First-principles data

r²SCAN gives Na2BeSb (R-3m) a total magnetic moment per atom of 0.00 μB per atom.
r²SCAN predicts that orthorhombic Cu₂Si₉P₅ (#25) has a total magnetic moment per atom of 0.00 μB per atom.
r²SCAN predicts that tetragonal TlBAs₂ (#122) has a total magnetic moment per atom of 0.00 μB per atom.
r²SCAN predicts that orthorhombic LiScMg₂Sn₂ (#43) has a total magnetic moment per atom of 0.00 μB per atom.
r²SCAN+rVV10 predicts that tetragonal KNa₂BAs₂ (#139) has a total magnetic moment per atom of 0.00 μB per atom.
r²SCAN gives tetragonal strontium pernitride (#139) a total magnetic moment per atom of 0.00 μB per atom.
r²SCAN+U predicts that monoclinic Li₂MgMnO₄ (#12) has a total magnetic moment per atom of 0.00 μB per atom.
r²SCAN predicts that orthorhombic Cu₃TaTe₂Se₂ (#35) has a total magnetic moment per atom of 0.00 μB per atom.
r²SCAN gives cubic Ti₂NbRe (#225) a total magnetic moment per atom of 0.00 μB per atom.
r²SCAN+rVV10 gives tetragonal KBr₂ (#139) a total magnetic moment per atom of 0.00 μB per atom.
r²SCAN predicts that trigonal CaSn₂ (#164) has a total magnetic moment per atom of 0.00 μB per atom.
r²SCAN+rVV10 predicts that tetragonal Sn₄O(PO₄)₂ (#82) has a total magnetic moment per atom of 0.00 μB per atom.
r²SCAN predicts that Hg2MoO4 (P2/c) has a total magnetic moment per atom of 0.00 μB per atom.
r²SCAN gives orthorhombic BaCdS₂ (#63) a total magnetic moment per atom of 0.00 μB per atom.
r²SCAN gives CaAl2Si2-type BaMg₂As₂ a total magnetic moment per atom of 0.00 μB per atom.
r²SCAN+rVV10 predicts that orthorhombic Mg₃TiO₂N₂ (#42) has a total magnetic moment per atom of 0.00 μB per atom.
rev-vdW-DF2 gives orthorhombic KMgRhF₆ (#62) a total magnetic moment per atom of 0.00 μB per atom.
r²SCAN gives KSr2Cu2Br2 (P-6m2) a total magnetic moment per atom of 0.00 μB per atom.
r²SCAN predicts that orthorhombic Ba₂MoO₅ (#33) has a total magnetic moment per atom of 0.00 μB per atom.
PBEsol predicts that hexagonal Li₃CaCu₂ (#191) has a total magnetic moment per atom of 0.00 μB per atom.
r²SCAN+rVV10 predicts that ThSe (P4/nmm) has a total magnetic moment per atom of 0.00 μB per atom.
r²SCAN predicts that orthorhombic VRhGe (#62) has a total magnetic moment per atom of 0.00 μB per atom.
r²SCAN predicts that monoclinic KTh₂V₃O₁₂ (#15) has a total magnetic moment per atom of 0.00 μB per atom.
r²SCAN predicts that rhombohedral YBiO₂Br₂ (#160) has a total magnetic moment per atom of 0.00 μB per atom.